Calculations on Ba2SrAl2AsP3 in Cm with SevenNet-0 (machine-learned potential) yield a bulk modulus of 36 GPa.

Calculations on ZrHfTiO in Immm with PBEsol yield a bulk modulus of 149 GPa.

With PET-OMat-S (machine-learned potential), we obtain for SrPbMo2O8 in I-4 a bulk modulus of 64 GPa.

With PBEsol, we obtain for HgPbCl6 in R-3 a bulk modulus of 19 GPa.